Calculated properties

- amorphous indium-gallium oxide (1:1 In:Ga), O atom (of a hydroxyl; neighbours In at 2.11 Å (which has 5 O), In at 2.12 Å (6 O); H at 0.973 Å; 0.97 Å from the defect) at interstitial H (charge +1; as a hydroxyl; nearest metals In at 2.7 Å, In at 2.7 Å, In at 2.8 Å, Ga at 3.0 Å and Ga at 3.4 Å), spectrum broadened by 1 eV, photon energies calibrated using the experimental ZnO peak: r2SCAN with a full core hole (remark: not checked against measurements; a learned potential made the glass) peak cross-section of the O K-edge absorption (1st of 2 peaks) 0.70 Mb, peak cross-section of the O K-edge absorption (2nd of 2 peaks) 1.10 Mb
- HfSiO4 (I41/amd), P on Si's site next to Ti on Hf's site, charge 0, spin 1/2, about C2v symmetry, nucleus: Hf with 8 O at 2.11 to 2.27 Å, 3.71 Å from the atom with the most spin, mean of 2 alike: DD-PBE0 on HSE06 geometries (remark: hardly checked against measurements for such a metal; the isotropic part lacks core polarization) isotropic ¹⁷⁷Hf hyperfine coupling a 3.47 MHz, axial ¹⁷⁷Hf hyperfine coupling b (A∥ = a + 2b) 0.33 MHz
- hydrogenated amorphous silicon carbon nitride (SiCN:H) with 21 at.% H (model composition Si46N32C26H28), reaction Si-N + H2 → Si-H + H-N of one molecule with one Si-N bond, single representative site, d(Si–N) = 1.74 Å, attacked Si coordination: 2 N + 2 C, leaving N coordination: 3 Si, ∠Si–N–Si = 90° and 129° to the breaking bond: r2SCAN on r2SCAN+rVV10 geometries (remark: not checked against measurements; the glass is a bond-switching model; this glass's gap and easiest reactions may be those of defects) energy of the molecule beside the bond before it reacts (relative to the free gas and the empty glass) 1.66 eV
- atom of tungsten in place of silicon at the coincidence boundary between (0001)-oriented ruthenium and the Si-terminated (111) face of CoSi2, areal solute density 1/0.86 nm⁻², commensurate 7:13 surface cells, θ = 5.2°, ε(Ru) = 2%, 2%: r²SCAN (remark: this method missed its lab check; an idealized interface, with no sites tried inside the Ru; the conductor would break within itself first) Rice-Wang change in the work of separation per solute atom (negative if embrittling) (solute on the CoSi2 fracture surface) -0.34 eV, change in the work of separation per area (solute on the CoSi2 fracture surface) -0.06 J/m²
- hydroxylated hexagonal La2O3(0001) with a surface OH concentration of 10.0 × 10¹⁴ cm⁻², reaction O-H* + TaCl5 → O-TaCl4* + HCl (first ligand exchange), 1.20 nm² supercell: rev-vdW-DF2//r2SCAN+rVV10 (remark: not checked against measurements; other bonds change too) adsorption energy before reaction (negative if bound) -3.58 eV
- Si-N bond-breaking reaction in wet etching of silicon nitride by aqueous H3PO4 plus H3O⁺ (cluster model Si(OH)3-N(SiH3)2), with 3 extra water molecules treated explicitly, 1 mol L⁻¹ preassembled etchant, via an associative pathway: PBE0-D3(BJ)/SMD//B3LYP-D4 (remark: this method missed its lab check; ωB97M-V's Si-N barriers are far below those from measured etch rates) Gibbs energy barrier at 25 °C (largest rise from the reactants or any minimum reached first) 62.9 kJ/mol, log10 of the Eyring rate per bond in s⁻¹ (25 °C, 1 mol/L of preassociated etchant) 1.8
- amorphous In-Ga-Zn oxide (In:Ga:Zn = 3:1:1), defect-free: HSE06 on r2SCAN geometries (remark: such values missed their lab check, which had only other elements; a learned potential made the glass) mean size of the quadrupole coupling C_Q of ¹¹⁵In (mean over 8 quenched samples) 212 MHz, mean size of the quadrupole coupling C_Q of ¹¹⁵In (lowest of 8 quenched samples) 197 MHz, mean size of the quadrupole coupling C_Q of ¹¹⁵In (highest of 8 quenched samples) 225 MHz, scatter (1σ) of the mean size of the quadrupole coupling C_Q of ¹¹⁵In (over 8 quenched samples) 9 MHz
- gas-phase reaction Hf(tBu)(OMe)3 → Hf(OMe)3 + tBu: a collision-limit estimate on ωB97M-V//PBE0-D3(BJ) (remark: not checked against measurements) log10 of an upper bound on the high-pressure rate constant in s⁻¹ (200 °C) -9.8, log10 of an upper bound on the high-pressure rate constant in s⁻¹ (300 °C) -4.5, log10 of an upper bound on the high-pressure rate constant in s⁻¹ (400 °C) -0.7
- reaction CH2NH* → CHNH* + H* on Al-terminated D023-ZrAl3(110): optB88-vdW//rev-vdW-DF2 (remark: the same calculation in rev-vdW-DF2 missed its lab check) activation barrier from the adsorbed reactant 0.82 eV, energy of the transition state relative to the gas-phase reactant -1.01 eV
- 2H-stacked MoS2 (P63/mmc) in which tin substitutes for 4.17% of the molybdenum atoms (impurity density 7.7×10²⁰ cm⁻³), bulk van der Waals crystal, ordered neutral dopants, lattice fixed at undoped-host r2SCAN+rVV10 values, mm2 (C2v) site, without spin-orbit coupling: HSE06 on r2SCAN+rVV10 geometries (remark: not checked against measurements; another form is close in energy, and other methods may prefer it; one dopant per cell can't show mixed charge states) number of free carriers per dopant in the host's bands 0.00
- amorphous indium-gallium oxide (1:5 In:Ga), Ga atom (bonded to 4 O; 3.69 Å from the defect) at an O vacancy holding one H (charge -1; as H on metal; the missing O was bonded to 3 Ga; nearest metals Ga at 1.6 Å, Ga at 1.8 Å, Ga at 2.5 Å, Ga at 3.4 Å and Ga at 3.6 Å): LAK on r2SCAN geometries (remark: such values missed their lab check; a learned potential made the glass; metals trap two of the electrons, and in HSE06 such forms are almost never as stable as charge +1; the sign means little, as η is near 1) quadrupole coupling C_Q of ⁷¹Ga -15.7 MHz
- Si3N4 on polar-face GaN, Si atom (bonded to 3 N at 1.71 to 1.79 Å; 1.6 Å from the defect's centre; 4.4 Å into the amorphous Si3N4 from the interface at the Ga face (0001) of GaN) at an N vacancy (charge +1; 3.4 Å into the amorphous Si3N4 from the interface at the Ga face (0001) of GaN) in a stack: r2SCAN ΔSCF on HSE06 geometries (remark: atoms' shifts narrowly missed their lab check; one small model of the interface; the frozen core made Si's shifts 12% too large in test molecules) core-level Si 2p binding-energy shift (relative to the mean line inside the amorphous Si3N4 without the defect) 0.08 eV
- AuAl2 (Fm-3m), freestanding 0.64 nm (110) film, 3-layer slab: r²SCAN (remark: not checked against measurements) excess energy over the bulk crystal (0 K) 0.472 eV/atom, excess energy per nominal surface area (0 K) 1.34 J/m²
- 2H-AlN, scandium-lithium pair (Sc_Al–Li_Al), charge +1, spin 3/2, about Cs symmetry, nucleus: Al with 4 N at 1.85 to 1.91 Å, 1.91 Å from the atom with the most spin, mean of 2 alike: r2SCAN on HSE06 geometries quadrupole coupling eQVzz/h of ²⁷Al 4.41 MHz, net spin on the atom (in its Voronoi cell) -0.004 electrons
- rock salt AlN with P on 2.08% of the anion sites, σ = 0, Al48PN47 supercell: HSE06 on r2SCAN+rVV10 geometries (remark: not checked against measurements) highest filled level relative to the wurtzite phase's (aligned at the anions) 0.43 eV, lowest empty level relative to the wurtzite phase's (aligned at the anions) 0.80 eV
- wurtzite AlN co-doped with Zn (16.7% of cation sites) and Si (16.7% of cation sites), (0001) epitaxial film, biaxial strain of +3%, alloy modelled by one Al32Zn8Si8N48 SQS, spatially uniform P reversal passing through hexagonal BN-like layers: LDA (remark: not checked against measurements) switching barrier 287.9 meV per formula unit, energy of the reversed state relative to the start, with the dopants left in place -0.3 meV per formula unit, spontaneous polarization (half the charge switched along c) 126.0 μC/cm²
- a-InGaZnO (In:Ga:Zn = 2:1:3), O atom (bonded to 2 In, 1 Ga and 1 Zn; 3.05 Å from the defect) at interstitial H (charge -1; as a hydroxyl; nearest metals Zn at 2.4 Å, Zn at 2.5 Å, Ga at 2.5 Å, In at 2.8 Å and Ga at 3.0 Å): HSE06 on r2SCAN geometries (remark: such values missed their lab check; a learned potential made the glass; metals trap two of the electrons, and in HSE06 such forms are almost never as stable as charge +1; includes a lasting rearrangement of the glass) quadrupole coupling C_Q of ¹⁷O 2.66 MHz
- amorphous gallium-zinc oxide (1:2 Ga:Zn), Zn atom (bonded to 4 O at 1.92 to 2.05 Å), quenched structure 3, no defects: r2SCAN with semicore states (remark: such values missed their lab check; a learned potential made the glass) quadrupole coupling C_Q of ⁶⁷Zn 25.3 MHz
- isolated slab with 6 metal-atom layers built from bulk ferroelectric Pca21 Hf0.5Zr0.5O2 in the (100) orientation, [001] polar axis, Hf and Zr on alternating atomic planes, NH3 adsorbed on both surfaces at 2 per 26 Å² each: HSE06 on r2SCAN+rVV10 geometries (remark: not checked against measurements; sensitive to the arrangement of H) vacuum level at the polarization's positive face minus that at its negative face -0.31 eV
- gas-phase oxidative addition of HF at Rh(C2H4)2(acac) to form RhH(C2H4)2(acac)F, acac: acetylacetonate: ωB97M-V//ωB97X-D3(BJ) Eckart tunneling factor at the highest transition state (100 °C) 2.2, Eckart tunneling factor at the highest transition state (200 °C) 1.6, Eckart tunneling factor at the highest transition state (300 °C) 1.4, Eckart tunneling factor at the highest transition state (400 °C) 1.2
- pristine Pt(111), ordered monolayer of the carboxylic acid C12H25NO2 (R-COOH → RCOO* + ½ H2, R = 11-aminoundecyl): r2SCAN+rVV10 on rev-vdW-DF2 geometries (remark: not checked against measurements; a small difference, which magnifies errors) reaction energy per added molecule (on going from 3.75 to 4.28 per nm², negative if favourable) -1.7 eV, reaction energy per added molecule (on going from 4.28 to 5.00 per nm², negative if favourable) -1.3 eV
- transition state of the gas-phase protolysis MoO2(acac)2 + HCl → MoO2(acac)Cl + Hacac, singlet path; Hacac: acetylacetone (enol), acac: acetylacetonate: ωB97X-D3(BJ) H-O distance (forming bond) 1.71 Å, H-O Mayer bond order (forming bond) 0.06
- reaction Ir(EtCp)* → Ir(cyclo[C(CH2CH2)CHCHCHCH])* + H* on Ir(100): harmonic transition-state theory on rev-vdW-DF2 (remark: this method missed its lab check on barriers; an adsorbate's ring lies on the surface, and has nearly left its metal) log10 of the backward rate constant in s⁻¹ (300 °C, per site at unit coverages) 3.4
- baddeleyite-type HfO2, vacancy-lutetium pair (V_O–Lu_Hf), charge 0, spin 1/2, on the O site with 3 Hf at a mean 2.08 Å, about C1 symmetry, nucleus: Lu with 6 O at 2.13 to 2.27 Å, part of the defect, 4.05 Å from the atom with the most spin: HSE (remark: the isotropic part lacks core polarization) principal ¹⁷⁵Lu hyperfine value (smallest in size) 261 MHz, principal ¹⁷⁵Lu hyperfine value (middle in size) 266 MHz, principal ¹⁷⁵Lu hyperfine value (largest in size) 336 MHz